{"formula": "NiCuZnAl", "sg": "F4̄3m", "xc": "vdW-DF3-opt1", "D(E) averaged from about 0.2 eV below to about 0.2 eV above EF [states/eV per atom]": 0.327, "average Fermi velocity [10⁵ m/s]": 9.352}
{"formula": "Mg₂Y₃In(112̄0) surface", "sg": "P3̄m1", "case": "10.6 Å film", "xc": "HSE06 hybrid DFT", "calculated Eg [eV]": 0.00}
{"formula": "CdHg₆ZnS₈", "sg": "P4̄2m", "case": "v(Hg)⁰ (site 1 of 3), 32-atom cell, from the pure elements", "xc": "MACE-MPA-0 (machine-learned potential)", "formation enthalpy [eV]": 1.79}
{"formula": "In₂Al₂AsSb₃", "sg": "Pm", "xc": "r2SCAN+D3(BJ)-ATM", "calculated maximum gap around the Fermi energy [eV]": 0.229, "calculated energy of the lowest unoccupied state relative to the highest occupied state [eV]": 0.229}
{"formula": "ZrInSn(0 0 1) surface", "sg": "Cmcm", "case": "6.2 Å film", "xc": "r2SCAN+SOC", "work function φ [eV]": 4.01}
{"formula": "Ti₅Ga₁₁", "sg": "P4mm", "xc": "HISS", "D(E) averaged from about 0.4 eV below to about 0.4 eV above EF [states/eV per atom]": 0.243}
{"formula": "barium monotelluride (BaTe)", "sg": "Pm3̄m", "case": "Teᵢ⁰, 32-atom cell, Ba-rich", "xc": "WC", "remark": "doubtful: it includes the strain energy of another functional's geometry", "formation enthalpy [eV]": 3.63}
{"formula": "K₂CuCoH₆", "case": "(11-20) film, about 11 Å thick (on the ordered crystal's own axes), with Br for the outermost H", "xc": "DFT-LDA", "electron affinity (EA) [eV]": 5.09}
{"formula": "Pd₃Se₂(1 0 0) surface", "sg": "Cmcm", "case": "7.1 Å film", "xc": "r2SCAN+SOC", "remark": "doubtful", "D(E) averaged from about 0.2 eV below to about 0.2 eV above EF [states/eV per atom]": 0.520}
{"formula": "TiTaO4", "sg": "Cmm2", "case": "Pt substituting for Ti (site 2 of 3), 1 in 6", "xc": "r2SCAN meta-GGA", "D(E) averaged from about 0.4 eV below to about 0.4 eV above EF [states/eV per atom]": 0.223, "spin polarization P close to the Fermi level [%]": 55.56, "total magnetic moment per cell [μB]": 3.861, "largest on-site spin moment [μB]": 0.622}
{"formula": "AgTeF₆", "sg": "Fm3̄m", "case": "Fᵢ⁰, 32-atom cell", "xc": "HSE06 hybrid DFT", "D(E) averaged from about 0.4 eV below to about 0.4 eV above EF [states/eV per atom]": 0.318}
{"formula": "Y₂IrAuC", "sg": "P4/mmm", "xc": "r2SCAN meta-GGA", "ΔEf [eV atom⁻¹]": -0.84}
{"formula": "LaIr2GeP", "sg": "Cmme", "case": "Si substituting for Ge, 1 in 6", "xc": "r2SCAN meta-GGA", "lattice parameter a [Å]": 5.900, "b lattice parameter [Å]": 5.905, "cell parameter along the c axis [Å]": 10.09, "average of the 4 shortest interatomic distances from the doping site [Å]": 2.454, "per-atom volume change ΔV/V0 [%]": -0.451}
{"formula": "BaCa3Se4", "sg": "P63/mmc", "case": "neutral Se vacancy (next to 3 Ba and 3 Ca), 48-atom cell", "xc": "B3PW91", "remark": "doubtful", "calculated maximum gap around the Fermi energy [eV]": 1.916}
{"formula": "Ag₃Ga₂AlSe₆", "sg": "I4̄", "case": "Hg(Ga) (site 2 of 3), 1 in 4", "xc": "HSE06 hybrid DFT", "remark": "doubtful", "total magnetic moment per cell [μB]": 0.250, "largest on-site spin moment [μB]": 0.031}
{"formula": "MgZr₃Pt₂PdAl₂(1 1 0) surface", "sg": "Amm2", "case": "3.5 Å film", "xc": "r2SCAN meta-GGA", "specific surface energy [J m⁻²]": 1.78}